Computed values

DyNiGa₄ (Cmcm, No. 63) / r²SCAN / interband contribution to ε_2 at 0.5 eV 73 / interband contribution to ε_2 at 0.75 eV 55 / interband contribution to ε_2 at 1 eV 37 / interband contribution to ε_2 at 1.25 eV 34 / interband contribution to ε_2 at 1.5 eV 32 / interband contribution to ε_2 at 2 eV 27
La2PdGa8 (P4/mmm) / r²SCAN / interband contribution to ε_2 at 0.5 eV 97 / interband contribution to ε_2 at 0.75 eV 54 / interband contribution to ε_2 at 1 eV 42 / interband contribution to ε_2 at 1.25 eV 40 / interband contribution to ε_2 at 1.5 eV 34 / interband contribution to ε_2 at 2 eV 30
LaZn₃ (Pmmn, No. 59) / r²SCAN / interband contribution to ε_2 at 3 eV 9.3 / interband contribution to ε_2 at 5 eV 6.9
SrPd₂SbAs (I4/mmm, No. 139) / r²SCAN / interband contribution to ε_2 at 0.5 eV 48 / interband contribution to ε_2 at 0.75 eV 30 / interband contribution to ε_2 at 1 eV 33 / interband contribution to ε_2 at 1.25 eV 18 / interband contribution to ε_2 at 1.5 eV 16 / interband contribution to ε_2 at 2 eV 9.3
BaCuAl₆ (P4/mmm, No. 123) / r²SCAN / interband contribution to ε_2 at 3 eV 24 / interband contribution to ε_2 at 5 eV 3.9
Cu₃Au₂Zn₈ (Cmmm, No. 65) / r²SCAN / interband contribution to ε_2 at 3 eV 8.0 / interband contribution to ε_2 at 5 eV 3.7
Mg3Ni9C2P (P-3m1) / r²SCAN / interband contribution to ε_2 at 3 eV 8.8 / interband contribution to ε_2 at 5 eV 5.7
Hf2SiAs3 (P-4m2) / r²SCAN / interband contribution to ε_2 at 0.5 eV 52 / interband contribution to ε_2 at 0.75 eV 29 / interband contribution to ε_2 at 1 eV 26 / interband contribution to ε_2 at 1.25 eV 20 / interband contribution to ε_2 at 1.5 eV 13 / interband contribution to ε_2 at 2 eV 18
Ba2ZnGa4Al3 (P-4m2) / r²SCAN / interband contribution to ε_2 at 3 eV 18 / interband contribution to ε_2 at 5 eV 4.7
Y₃NiPd₂In₃ (P6̄2m, No. 189) / r²SCAN / interband contribution to ε_2 at 3 eV 12 / interband contribution to ε_2 at 5 eV 6.8
Hf₆ZnSe₂ (P6̄2m, No. 189) / r²SCAN / interband contribution to ε_2 at 0.5 eV 41 / interband contribution to ε_2 at 0.75 eV 41 / interband contribution to ε_2 at 1 eV 43 / interband contribution to ε_2 at 1.25 eV 38 / interband contribution to ε_2 at 1.5 eV 35 / interband contribution to ε_2 at 2 eV 27
BaPF (Cmcm, No. 63) / r²SCAN / interband contribution to ε_2 at 0.5 eV 35 / interband contribution to ε_2 at 0.75 eV 6.0 / interband contribution to ε_2 at 1 eV 2.0 / interband contribution to ε_2 at 1.25 eV 0.93 / interband contribution to ε_2 at 1.5 eV 0.51 / interband contribution to ε_2 at 2 eV 0.22